| compound | case | functional | remark | relative enthalpy at 298 K (vs. separated reactants) [kJ mol⁻¹] |
|---|---|---|---|---|
| the product complex of the gas-phase ligand exchange Hf(N(CH3)2)4 + AlI3 → Hf(N(CH3)2)3I + Al(N(CH3)2)I2 | singlet | PBE0-D3(BJ)//ωB97X-D3(BJ) | not checked against measurements | -262.3 |